## Fe-Co-Ni compound FeCoNi [Imm2], (010) surface plane, 8.8 Å thin film
DFT-PBEsol results
work function: 4.75 eV

## Co2NiSi6 (cobalt nickel silicide) [P-3m1], (11-20) surface plane, 5.6 Å thin film
r2SCAN+rVV10 results
density of states within about 0.2 eV of the Fermi energy: 0.490 states/eV per atom

## ordered Ta0.5Nb0.5C [P-6m2]
DFT-PBE results
remark: without LO-TO splitting
highest-frequency Γ mode without LO–TO splitting: 727 1/cm

## (010) Nb2WCN2 surface [Amm2], 4.4 Å thin film
DFT-PBE results
density of states within about 0.2 eV of the Fermi energy: 0.761 states/eV per atom

## hcp Fe [P63/mmc], (10-10) surface, 4.3 Å film
revPBE results
remark: doubtful: it includes the strain energy of another functional's geometry
surface energy: 3.23 J m⁻²
experimental value: Fe (bcc, Im-3m): mean surface energy 2.1 J/m²

## InCu7O4 (indium copper oxide) [C2/m], neutral Cu monovacancy (site 3 of 4), supercell size: 24 atoms
DFT-PBE results
average outward movement of the atoms coordinating the defect site: 0.140 Å
largest host-atom relaxation distance: 0.177 Å

## Nb-W compound NbW3 [Cmmm]
DFT-PBE results
remark: doubtful: it includes the strain energy of another functional's geometry
heat of formation: -0.03 eV atom⁻¹

## Sb2Te3 [R-3m], freestanding sheet, 1 ML
DFT-HSE06 results
CBM depth below vacuum: 4.09 eV